Computed values

* amorphous In-Ga-O with In:Ga = 2:1, In atom (bonded to 6 O; 3.47 Å from the defect) at interstitial H (charge +1; as a hydroxyl; nearest metals Ga at 2.5 Å, Ga at 2.6 Å, Ga at 2.6 Å, In at 2.8 Å and In at 2.9 Å): DFT-r2SCAN (remark: such values missed their lab check, which had only other elements; a learned potential made the glass) indium-115 quadrupolar coupling C_Q 230 MHz, quadrupolar asymmetry parameter η_Q 0.73
* ZrO₂(1̄11) (monoclinic, clean surface), ordered monolayer of the carboxylic acid C19H38O2 (R-COOH → RCOO* + H*, R = octadecyl, H* on a surface anion), grafting density 4.51 molecules/nm², 2 per simulation cell: BEEF-vdW on rev-vdW-DF2 geometries (remark: not checked against measurements) SAM formation energy per molecule vs the unfunctionalized surface and gas-phase precursor (negative if exothermic) -2.46 eV
* O2 adsorbed on Ni/Si-terminated NiSi(111): rev-vdW-DF2 smallest bond length between O of the adsorbate and Si of the surface 1.70 Å, d_O–O of the adsorbed species 1.51 Å
* surface-bound C₂H₆ on PtSi (011) in the b < a < c axis setting, Si-terminated: rev-vdW-DF2 ZPE change on adsorption 0.01 eV, Bader charge on the adsorbate (net) -0.04 e, ΔΦ_ads at an area of 1.58 nm² per adsorbate -0.05 eV, highest-frequency harmonic mode of the adsorbate 3004 cm⁻¹